Calculations on O<sub>i</sub> diffusion in Ti (titanium) (space group P6<sub>3</sub>/mmc) (at the highest-energy saddle point for 3D diffusion, O coordinated by 4 Ti) with r²SCAN yield a vibrational quantum of O for the lower of two modes orthogonal to the reaction coordinate (rigid host) of 60 meV and a ħω of O (stiffer of two modes perpendicular to the path, fixed host) of 75 meV. Calculations on the point defect O<sub>i</sub> in Mo<sub>3</sub>Si (trimolybdenum silicide) (space group Pm-3n) (lowest-energy site, O coordinated by 1 Si and 3 Mo) with r²SCAN yield an energy quantum of the softest of the three localised oxygen vibrations with the host held fixed of 57 meV, an O vibrational energy ħω (middle of three modes, frozen host lattice) of 74 meV and a vibrational quantum hν of O in a rigid host (stiffest of three modes) of 89 meV.